Relaxed structures from a DFT study of a free-standing 1.7 nm diameter [100] nanowire of TaP (I41md); 48 atoms per repeat

They can include metastable forms, forms that only their symmetry keeps from distorting, and reference structures, such as a clean host or a free molecule. Many lattices were held, and may come from another functional.

A wire (24 P and 24 Ta atoms), relaxed in PBEsol:
48
Lattice="3.3248 0 0 0 27.8 0 0 -13.9 24.0755" pbc="T F F"
P 1.662 9.367 4.539
P 1.662 6.05 4.561
Ta 0 7.722 5.526
Ta 0 10.819 5.522
Ta 0 4.639 5.623
P 0 12.736 7.053
P 0 2.739 7.197
P 0 9.392 7.427
P 0 6.136 7.465
Ta 1.662 4.417 8.304
Ta 1.662 11.133 8.271
Ta 1.662 1.382 8.448
Ta 1.662 7.779 8.363
Ta 1.662 14.015 8.394
P 0 14.42 10.131
P 0 1.123 10.246
P 0 4.5 10.18
P 0 7.808 10.227
P 0 11.103 10.176
Ta 1.662 2.854 11.096
Ta 1.662 6.148 11.114
Ta 1.662 9.477 11.113
Ta 1.662 12.801 11.125
Ta 1.662 -0.385 11.289
P 1.662 1.251 12.993
P 1.662 4.506 12.993
P 1.662 7.8 12.997
P 1.662 11.135 13.011
P 1.662 14.406 12.959
Ta 0 -0.371 13.776
Ta 0 2.862 13.912
Ta 0 6.16 13.925
Ta 0 9.457 13.915
Ta 0 12.809 13.937
P 1.662 -0.47 15.666
P 1.662 2.843 15.765
P 1.662 6.12 15.807
P 1.662 9.381 15.768
P 1.662 12.665 15.89
Ta 0 1.178 16.516
Ta 0 11.016 16.609
Ta 0 4.447 16.743
Ta 0 7.779 16.766
P 0 2.655 18.557
P 0 9.523 18.617
P 0 6.094 18.717
Ta 1.662 4.341 19.275
Ta 1.662 7.837 19.306

A wire (24 P and 24 Ta atoms), relaxed in r2SCAN:
48
Lattice="3.3248 0 0 0 27.8 0 0 -13.9 24.0755" pbc="T F F"
P 1.662 6.017 4.478
P 1.662 9.384 4.451
Ta 0 7.718 5.464
Ta 0 10.817 5.462
Ta 0 4.639 5.588
P 0 12.763 6.972
P 0 2.713 7.152
P 0 6.142 7.423
P 0 9.404 7.377
Ta 1.662 11.161 8.233
Ta 1.662 4.408 8.267
Ta 1.662 7.789 8.332
Ta 1.662 14.035 8.343
Ta 1.662 1.34 8.404
P 0 14.465 10.072
P 0 1.086 10.208
P 0 4.491 10.158
P 0 7.82 10.21
P 0 11.138 10.162
Ta 1.662 2.837 11.084
Ta 1.662 6.154 11.112
Ta 1.662 9.499 11.111
Ta 1.662 12.861 11.133
Ta 1.662 -0.414 11.278
P 1.662 1.221 12.985
P 1.662 4.5 12.998
P 1.662 7.805 13.011
P 1.662 11.166 13.016
P 1.662 14.436 12.996
Ta 0 -0.402 13.791
Ta 0 2.841 13.925
Ta 0 9.477 13.94
Ta 0 6.157 13.961
Ta 0 12.852 13.969
P 1.662 -0.534 15.702
P 1.662 2.821 15.788
P 1.662 9.387 15.804
P 1.662 6.112 15.863
P 1.662 12.72 15.97
Ta 0 1.143 16.528
Ta 0 11.039 16.639
Ta 0 4.413 16.813
Ta 0 7.793 16.84
P 0 2.588 18.615
P 0 9.568 18.683
P 0 6.08 18.85
Ta 1.662 4.285 19.309
Ta 1.662 7.868 19.343

A wire (24 P and 24 Ta atoms, net moment 2 μB), relaxed in r2SCAN:
48
Lattice="3.3248 0 0 0 27.8 0 0 -13.9 24.0755" pbc="T F F"
P 1.662 9.39 4.421
P 1.662 6.044 4.467
Ta 0 7.735 5.434
Ta 0 10.838 5.46
Ta 0 4.625 5.555
P 0 12.77 6.999
P 0 2.721 7.138
P 0 6.141 7.394
P 0 9.399 7.363
Ta 1.662 11.149 8.232
Ta 1.662 4.419 8.264
Ta 1.662 7.783 8.321
Ta 1.662 1.366 8.426
Ta 1.662 14.043 8.364
P 0 14.475 10.09
P 0 1.046 10.23
P 0 4.486 10.156
P 0 7.819 10.202
P 0 11.133 10.157
Ta 1.662 2.824 11.085
Ta 1.662 6.152 11.109
Ta 1.662 9.497 11.108
Ta 1.662 12.853 11.131
Ta 1.662 -0.442 11.334
P 1.662 1.229 13.002
P 1.662 4.5 12.995
P 1.662 7.804 13.009
P 1.662 11.164 13.016
P 1.662 14.434 12.991
Ta 0 -0.41 13.79
Ta 0 2.846 13.928
Ta 0 9.475 13.94
Ta 0 6.158 13.963
Ta 0 12.852 13.967
P 1.662 -0.532 15.706
P 1.662 2.821 15.792
P 1.662 9.389 15.804
P 1.662 6.112 15.866
P 1.662 12.72 15.968
Ta 0 1.145 16.534
Ta 0 11.04 16.64
Ta 0 4.413 16.819
Ta 0 7.793 16.844
P 0 2.582 18.618
P 0 9.571 18.682
P 0 6.08 18.851
Ta 1.662 4.281 19.306
Ta 1.662 7.869 19.34
